Simulation summary

| formula | system | functional | remark | desorption energy [eV] |
|---|---|---|---|---|
| otherwise hydrogen-terminated diamond(110) | reaction CH3* → CH3(g) (desorption of a radical) at a surface C atom, H* on an C next to the site, 1.07 nm² cell | HSE06-D3(BJ)//r2SCAN+rVV10 | not checked against measurements | 2.97 |